Crystal & Space group & System & Theory & Remark & Result \\
\hline
RhAl (rhodium aluminide) & Pm$\bar{3}$m, No. 221 & unsupported 0.63-nm-thick nanosheet with (110) faces, made, 3-atomic-layer slab, ordered F adsorption on the top side at a coverage of 8 × 10¹⁴ atoms/cm², conduction along [001] at 300 K & RPBE on rescaled r2SCAN geometries & not checked against measurements & ballistic conductance per unit width G/W 5.13 G₀/nm; area-specific ballistic conductance G$_{bal}$/A 0.621 ×10¹⁵ S/m²; Sharvin conductance per unit area relative to the bulk value 1.30; conductivity ratio σ/σ$_{bulk}$ assuming equal, constant relaxation times 0.993; G$_{bal}$/G$_{bal}$,clean along the same crystal direction 0.782 \\
NiSi (nickel monosilicide) & Pnma, No. 62 & unsupported 0.77-nm-thick nanosheet with (100) faces, made, slab of 12 atomic planes cleaved to leave Si 0.87 Å above the underlying Ni plane on each face, conduction along [001] at 300 K & r²SCAN & not checked against measurements & ballistic conductance per unit width G/W 3.96 G₀/nm; area-specific ballistic conductance G$_{bal}$/A 0.400 ×10¹⁵ S/m²; Sharvin conductance per unit area relative to the bulk value 0.796; conductivity ratio σ/σ$_{bulk}$ assuming equal, constant relaxation times 0.313 \\
Mo (molybdenum) & Im$\bar{3}$m, No. 229 & unsupported 0.16-nm-thick nanosheet with (100) faces, made, 1 atom thick, at 300 K, current in the [011] direction & PBEsol on rescaled r2SCAN geometries & not checked against measurements; the relaxation wasn't fully converged & ballistic conductance per unit width G/W 4.69 G₀/nm; area-specific ballistic conductance G$_{bal}$/A 2.32 ×10¹⁵ S/m²; Sharvin conductance per unit area relative to the bulk value 1.88; conductivity ratio σ/σ$_{bulk}$ assuming equal, constant relaxation times 0.952; ratio of majority-spin to total ballistic conductance 73 % \\
CuAl$_{2}$ (copper dialuminide) & I4/mcm, No. 140 & unsupported 0.71-nm-thick nanosheet with (110) faces, made, slab of 7 atomic planes cleaved to leave Al 0.77 Å above the underlying Cu plane on each face, conduction along [1$\bar{1}$$\bar{1}$] at 300 K & RPBE on rescaled r2SCAN geometries & not checked against measurements & ballistic conductance per unit width G/W 10.0 G₀/nm; area-specific ballistic conductance G$_{bal}$/A 1.08 ×10¹⁵ S/m²; Sharvin conductance per unit area relative to the bulk value 1.11; conductivity ratio σ/σ$_{bulk}$ assuming equal, constant relaxation times 0.977 \\
RuAl (ruthenium aluminide) & Pm$\bar{3}$m, No. 221 & unsupported 0.78-nm-thick nanosheet with (111) faces, made, conduction along [10$\bar{1}$] at 300 K, ordered array of 6.5 chlorine adatoms per nm² on the upper face of 9 atomic layers ending in aluminum on both sides & r²SCAN & not checked against measurements & conductance per unit width in the ballistic limit (Fermi energy shifted by -0.2 eV) 6.15 G₀/nm; conductance per unit width in the ballistic limit (Fermi energy shifted by -0.1 eV) 5.84 G₀/nm; conductance per unit width in the ballistic limit (Fermi energy shifted by +0.1 eV) 6.98 G₀/nm; conductance per unit width in the ballistic limit (Fermi energy shifted by +0.2 eV) 7.03 G₀/nm \\
Au (gold) & Fm$\bar{3}$m, No. 225 & unsupported 2.38-nm-thick nanosheet with (111) faces, made, conduction along [1$\bar{2}$1] at 300 K, 10 atomic planes thick & RPBE on rescaled r2SCAN geometries & not checked against measurements & ballistic conductance per unit width G/W 25.2 G₀/nm; area-specific ballistic conductance G$_{bal}$/A 0.806 ×10¹⁵ S/m²; Sharvin conductance per unit area relative to the bulk value 0.964; conductivity ratio σ/σ$_{bulk}$ assuming equal, constant relaxation times 0.966 \\
Ta (tantalum) & Im$\bar{3}$m, No. 229 & unsupported 2.34-nm-thick nanosheet with (110) faces, made, conduction along [001] at 300 K, 10 atomic planes thick & PBEsol on rescaled r2SCAN geometries & not checked against measurements & conductance per unit width in the ballistic limit (Fermi energy shifted by -0.2 eV) 55.4 G₀/nm; conductance per unit width in the ballistic limit (Fermi energy shifted by -0.1 eV) 53.9 G₀/nm; conductance per unit width in the ballistic limit (Fermi energy shifted by +0.1 eV) 47.7 G₀/nm; conductance per unit width in the ballistic limit (Fermi energy shifted by +0.2 eV) 44.6 G₀/nm \\
Ir (iridium) & Fm$\bar{3}$m, No. 225 & unsupported 3.11-nm-thick nanosheet with (111) faces, made, 14-atomic-layer slab, ordered O adsorption on the top side at a coverage of 7.8 × 10¹⁴ atoms/cm², conduction along [1$\bar{2}$1] at 300 K & PBEsol + non-self-consistent spin-orbit coupling on rescaled r2SCAN geometries & not checked against measurements & ballistic conductance per unit width G/W 56.4 G₀/nm; area-specific ballistic conductance G$_{bal}$/A 1.41 ×10¹⁵ S/m²; Sharvin conductance per unit area relative to the bulk value 0.735; conductivity ratio σ/σ$_{bulk}$ assuming equal, constant relaxation times 0.572; G$_{bal}$/G$_{bal}$,clean along the same crystal direction 0.862 \\
TiAl (titanium aluminide) & P4/mmm, No. 123 & unsupported 1.83-nm-thick nanosheet with (001) faces, made, indices of the four-atom cell, 9 atomic layers, both faces Al-terminated, 300 K, current along [100] & r²SCAN & not checked against measurements & conductance per unit width in the ballistic limit (Fermi energy shifted by -0.2 eV) 17.0 G₀/nm; conductance per unit width in the ballistic limit (Fermi energy shifted by -0.1 eV) 16.6 G₀/nm; conductance per unit width in the ballistic limit (Fermi energy shifted by +0.1 eV) 14.1 G₀/nm; conductance per unit width in the ballistic limit (Fermi energy shifted by +0.2 eV) 12.4 G₀/nm \\
Ru & P63/mmc & free-standing 1.07 nm thick (0001) film, 5 atomic layers, with 7.9 H atoms/nm² adsorbed in an ordered layer on the top face, 300 K, current along [1-100] & r²SCAN & not checked against measurements & ballistic conductance per unit width G/W 22.3 G₀/nm; area-specific ballistic conductance G$_{bal}$/A 1.62 ×10¹⁵ S/m²; Sharvin conductance per unit area relative to the bulk value 1.15; conductivity ratio σ/σ$_{bulk}$ assuming equal, constant relaxation times 0.846; G$_{bal}$/G$_{bal}$,clean along the same crystal direction 0.933 \\
Pt (platinum) & Fm$\bar{3}$m, No. 225 & unsupported 1.76-nm-thick nanosheet with (100) faces, made, conduction along [001] at 300 K, 9 atomic planes thick & PBEsol & not checked against measurements & ballistic conductance per unit width G/W 37.9 G₀/nm; area-specific ballistic conductance G$_{bal}$/A 1.67 ×10¹⁵ S/m²; Sharvin conductance per unit area relative to the bulk value 0.762; conductivity ratio σ/σ$_{bulk}$ assuming equal, constant relaxation times 0.563 \\
AlIr & Pm$\bar{3}$m, No. 221 & unsupported 2.33-nm-thick nanosheet with (110) faces, made, conduction along [001] at 300 K, 11 atomic planes thick & RPBE on rescaled r2SCAN geometries & not checked against measurements & ballistic conductance per unit width G/W 13.6 G₀/nm; area-specific ballistic conductance G$_{bal}$/A 0.446 ×10¹⁵ S/m²; Sharvin conductance per unit area relative to the bulk value 1.29; conductivity ratio σ/σ$_{bulk}$ assuming equal, constant relaxation times 1.03 \\
MoP (molybdenum phosphide) & P$\bar{6}$m2, No. 187 & unsupported 4.93-nm-thick nanosheet with (0001) faces, made, conduction along [11$\bar{2}$0] at 300 K, 31 layers of atoms, each face ending in molybdenum & PBEsol on rescaled r2SCAN geometries & not checked against measurements & ballistic conductance per unit width G/W 38.6 G₀/nm; area-specific ballistic conductance G$_{bal}$/A 0.611 ×10¹⁵ S/m²; Sharvin conductance per unit area relative to the bulk value 0.973; conductivity ratio σ/σ$_{bulk}$ assuming equal, constant relaxation times 0.778 \\
NiSi$_{2}$ (nickel disilicide) & Fm$\bar{3}$m, No. 225 & unsupported 0.62-nm-thick nanosheet with (111) faces, made, slab of 6 atomic planes cleaved to leave Si 0.78 Å above the underlying Ni plane on each face, conduction along [10$\bar{1}$] at 300 K & RPBE on rescaled r2SCAN geometries & not checked against measurements; a slightly lower magnetic state may exist & conductance per unit width in the ballistic limit (Fermi energy shifted by -0.2 eV) 3.66 G₀/nm; conductance per unit width in the ballistic limit (Fermi energy shifted by -0.1 eV) 3.93 G₀/nm; conductance per unit width in the ballistic limit (Fermi energy shifted by +0.1 eV) 5.76 G₀/nm; conductance per unit width in the ballistic limit (Fermi energy shifted by +0.2 eV) 5.43 G₀/nm \\
Os & P63/mmc & free-standing 4.97 nm thick (0001) film, 23 atomic layers, 300 K, current along [11-20] & RPBE on rescaled r2SCAN geometries & not checked against measurements & conductance per unit width in the ballistic limit (Fermi energy shifted by -0.2 eV) 75.9 G₀/nm; conductance per unit width in the ballistic limit (Fermi energy shifted by -0.1 eV) 75.7 G₀/nm; conductance per unit width in the ballistic limit (Fermi energy shifted by +0.1 eV) 79.1 G₀/nm; conductance per unit width in the ballistic limit (Fermi energy shifted by +0.2 eV) 79.4 G₀/nm \\
NiAl & Pm-3m & free-standing 0.61 nm thick (110) film, 3 atomic layers, with 8.6 F atoms/nm² adsorbed in an ordered layer on the top face, 300 K, current along [1-10] & RPBE on rescaled r2SCAN geometries & not checked against measurements & ballistic conductance per unit width G/W 6.94 G₀/nm; area-specific ballistic conductance G$_{bal}$/A 0.870 ×10¹⁵ S/m²; Sharvin conductance per unit area relative to the bulk value 0.872; conductivity ratio σ/σ$_{bulk}$ assuming equal, constant relaxation times 0.701; G$_{bal}$/G$_{bal}$,clean along the same crystal direction 0.988 \\